{"compound": "SiOCH model surface of methylated a-SiO₂ (2.8 Si-CH₃/nm², 1.4 OH/nm²)", "system": "reaction O-H* + MoO2Cl2 → O-MoO2Cl* + HCl at a full inhibitor layer of acetic acid (bound by AcOH + OH* → C2H3O2* + H2O; 0.7 per nm²), 1.45 nm² slab cell, gas phase at 10 Pa", "method": "transition-state theory on r2SCAN+rVV10", "remark": "not checked against measurements; one patch of a glass that a learned potential made; the slab may have a lower form; with estimated vibrations", "Arrhenius activation energy of the reaction from the adsorbed state at 400 °C [eV]": 1.10, "log10 of the first-order pre-exponential factor for reaction of the adsorbed species in s⁻¹ at 400 °C": 12.5, "log10 of the first-order rate constant for reaction of the adsorbed species, in s⁻¹, at 400 °C": 4.3, "log10(k_rev/s⁻¹) at 400 °C": 8.8, "Ea,des of the gaseous product at 400 °C (Arrhenius) [eV]": 0.27, "log10 A (s⁻¹) for desorption of the gaseous product at 400 °C": 14.9}